amorphous Ga-Zn oxide (Ga:Zn = 1:2), Zn atom (neighbours O at 1.88, 1.95, 2.01 and 2.01 Å; nearest metal Zn at 2.89 Å; 2.44 Å from the defect) at interstitial H (charge +1; as a hydroxyl; nearest metals Zn at 2.4 Å, Zn at 2.4 Å, Zn at 2.4 Å, Ga at 2.6 Å and Zn at 2.8 Å)
functional: HSE06 on r2SCAN geometries
remark: such values missed their lab check; a learned potential made the glass; includes a lasting rearrangement of the glass
⁶⁷Zn quadrupole coupling constant (C_Q): 21.6 MHz
electric-field-gradient (EFG) asymmetry η: 0.79

a-InZnO (In:Zn = 1:2), Zn atom (bonded to 5 O; 3.55 Å from the defect) at an O vacancy holding one H (charge +1; as H on metal; the missing O was bonded to 2 In and 2 Zn; nearest metals Zn at 1.9 Å, In at 2.1 Å, In at 2.2 Å, Zn at 2.7 Å and Zn at 3.4 Å)
functional: HSE06 on r2SCAN geometries
remark: such values missed their lab check; a learned potential made the glass; includes a lasting rearrangement of the glass
⁶⁷Zn quadrupole coupling constant (C_Q): 27.6 MHz

a-InZnO (In:Zn = 1:5), Zn atom (bonded to 4 O; 3.70 Å from the defect) at an O vacancy holding two H (charge 0; as two H on metals; the missing O was bonded to 4 Zn; nearest metals Zn at 1.7 Å, Zn at 2.0 Å, Zn at 2.1 Å, Zn at 2.6 Å and In at 3.1 Å)
functional: LAK on r2SCAN geometries
remark: such values missed their lab check; a learned potential made the glass
⁶⁷Zn quadrupole coupling constant (C_Q): 16.4 MHz

amorphous Ga-Zn oxide (Ga:Zn = 1:1), Zn atom (bonded to 4 O; 3.24 Å from the defect) at an O vacancy with one H 3.9 Å away (charge -1; as H on metal; the missing O was bonded to 3 Ga; the metals nearest to the vacant site are Ga at 1.3 Å, Ga at 1.5 Å, Zn at 1.8 Å, Zn at 3.2 Å and Zn at 3.3 Å)
functional: LAK on r2SCAN geometries
remark: such values missed their lab check; a learned potential made the glass; metals trap two of the electrons
⁶⁷Zn quadrupole coupling constant (C_Q): 24.1 MHz

a-InGaZnO (In:Ga:Zn = 2:1:3), Zn atom (bonded to 4 O; to 5 O without the defect; 2.34 Å from the defect) at an O vacancy holding one H (charge +1; as H on metal; the missing O was bonded to 3 In and 1 Zn; nearest metals In at 2.0 Å, Zn at 2.3 Å, In at 2.4 Å, In at 2.5 Å and Zn at 2.8 Å)
functional: r2SCAN
remark: such values missed their lab check; a learned potential made the glass
⁶⁷Zn quadrupole coupling constant (C_Q): -20.3 MHz
electric-field-gradient (EFG) asymmetry η: 0.26

a-GaZnO (Ga:Zn = 1:5), Zn atom (bonded to 4 O; 3.80 Å from the defect) at an O vacancy with one H 2.1 Å away (charge -1; as H on metal; the missing O was bonded to 1 Ga and 2 Zn; the metals nearest to the vacant site are Ga at 1.4 Å, Zn at 1.7 Å, Zn at 1.7 Å, Zn at 2.9 Å and Ga at 3.2 Å)
functional: LAK on r2SCAN geometries
remark: such values missed their lab check; a learned potential made the glass; metals trap two of the electrons, and in HSE06 such forms are almost never as stable as charge +1
⁶⁷Zn quadrupole coupling constant (C_Q): 19.9 MHz